Computed values

When In3AlPAs3 in Pmm2 (at 2 GPa) is calculated with DFT (r2SCAN), the V/N is 25.5 A^3/atom.
When InAlP2 in P-4m2, No. 115 (2 GPa) is calculated with GFN1-xTB (tight binding), the V/N is 23.2 A^3/atom.
We ran PBEsol+D3(BJ) on Al3As3Si3SeS2 in P31m, No. 157 and found that its V/N is 21.6 A^3/atom.
When Ag4C2S3O3 in Pm, No. 6 is calculated with DFT (PBEsol), the V/N is 17.8 A^3/atom.